Within a mean-field microkinetic model on r²SCAN+rVV10//rev-vdW-DF2 (worse than guessing on published processes), thermal ALD of CoSi on Co/Si-terminated CoSi(100) from Co(iPr-amd)2, then Si2Cl6, then H2 (doses: 10 Pa for 2 s then 100 Pa for 10 s then 100 Pa for 10 s, with 5 s purges, iPr-amd: N,N'-diisopropylacetamidinate) (remark: this model missed its lab check; growth from the precursor alone may be false; the precursor already loosens a ligand as it lands; the model has no sink for the precursor's carbon, so any that stays limits growth; no sign that the precursor is stable; the precursor may be bound too weakly, as this method favours another spin; the slab's lower magnetic state isn't used) is found to have a maximum ALD window temperature in a 50–400 °C scan of 400 °C.